First-principles data

Cs2GaF5 (space group P4/mmm, No. 123) / HSE06 hybrid DFT / theoretical lowest direct band-gap energy E_dir: 7.756 eV / harmonic mean of the directional hole effective masses: 4.584 m_0 / G_Hill: 12.78 GPa / VRH Young's modulus: 32.41 GPa / C11: 39.88 GPa / C12: 5.13 GPa